Simulation summary

[rev-vdW-DF2] monoclinic Zr2Pt2S3Se5 (Pm): reflectivity at 589 nm = 52.63 %, refractive index at 589 nm = 3.595, extinction coefficient k at 589 nm = 3.041, refractive index at 193 nm = 1.915, extinction coefficient k at 193 nm = 2.004
[r²SCAN] trigonal In2Ga2NAs3 (P3m1): reflectivity at 589 nm = 30.18 %, refractive index at 589 nm = 3.356, extinction coefficient k at 589 nm = 0.503, refractive index at 193 nm = 1.517, extinction coefficient k at 193 nm = 2.489